Within transition-state theory on RPBE//r2SCAN+rVV10, the reaction O-SiCl3* + OH → O-SiCl2(OH)* + Cl (ligand's substitution by a radical; following O-H* + SiCl4 → O-SiCl3* + HCl; the grafted Si is bonded to one O of the surface) on α-cristobalite SiO2(101) with 4.9 single silanols per nm² (1.63 nm² cell) (remark: not checked against measurements; a barrierless path may exist; a lower path may exist) is found to have a log10 of the rate of crossing the barrier in s⁻¹ (from the gas at 1 Torr, per free site, 100 °C) of 0.3, a log10 of the rate of crossing the barrier in s⁻¹ (from the gas at 1 Torr, per free site, 200 °C) of 0.8, a log10 of the rate of crossing the barrier in s⁻¹ (from the gas at 1 Torr, per free site, 300 °C) of 1.2 and a log10 of the rate of crossing the barrier in s⁻¹ (from the gas at 1 Torr, per free site, 400 °C) of 1.5.